Simulation summary

tetragonal Cu₂PSe₄ in No. 121
functional: PBEsol with the coupling to phonons
Sommerfeld constant γ: 28.53 mJ/(mol K²)

trigonal barium silicide in No. 164
functional: PBEsol with the coupling to phonons
Sommerfeld constant γ: 3.38 mJ/(mol K²)